Simulation summary

Q: What does RPBE give for Mg at the Σ5 (001) twist grain boundary in bcc Mo (one solute atom per 0.99 nm²) (remark: the same calculation in r2SCAN missed its lab check)?
A: The energy change on moving the solute from a substitutional site in bulk Mo to the most stable segregation site is -0.31 eV.